Simulation summary

Q: What does DFT-r2SCAN give for CrNi2Rh5 (space group I4/mmm, No. 139)?
A: The bulk resistivity times mean free path along the axis where the product is largest is 7.59 ×10⁻¹⁶ Ω m² and the degree of spin polarization of the current is -39 %.

Task: estimate the DFT-r2SCAN result for Ba2YSnO6 (space group Fm-3m, No. 225).
Answer: mean O spin moment together with the spin it induces in its surroundings 0.17 μB

Q: What does r2SCAN shifted to the HSE06 gap give for Co3IrSb12 (space group R-3, No. 148)?
A: The calculated absorption onset relative to the band gap is 0.26 eV, the direct absorption onset at α = 10 μm⁻¹ is 1.63 eV, the direct optical absorption coefficient α at λ = 589 nm is 44 per μm and the η_max of an ideal 0.5 μm thick solar cell (direct transitions only) is 13.4 %.

Q: What does DFT-r2SCAN give for MgRhAuZn (space group F-43m, No. 216)?
A: The shortest Mg–Au bond length is 2.69 Å, the shortest Mg–Rh bond length is 2.69 Å and the shortest Rh–Zn bond length is 2.69 Å.

Q: What does DFT-HSE06 give for BiCoO(AsO4) (space group P-1, No. 2)?
A: The calculated band gap is 4.02 eV.

Q: What does DFT-r2SCAN give for Sr2Mn2P2N (space group C2/m)?
A: The magnitude of e²qQ/h at the N site is 0.525 MHz and the highest nuclear quadrupole resonance frequency of nitrogen is 0.446 MHz.

Task: estimate the DFT-r2SCAN result for CaZr2H7 (space group I4mm, No. 107).
Answer: Drude plasma frequency 2.94 eV, root mean square (RMS) electron velocity on the Fermi surface 7.02 ×10⁵ m/s, ρ_0 × λ 40.1 ×10⁻¹⁶ Ω m², minimum plasma frequency 0.20 eV, highest plasma frequency ω_p in any direction 3.60 eV and product of bulk resistivity and mean free path (ρ_0λ) along the optimal axis 26.8 ×10⁻¹⁶ Ω m²

Q: What does DFT-r2SCAN give for Zr2Ir3In2 (space group R-3m)?
A: The avg. Im ε_inter for λ from 800 to 2500 nm is 24.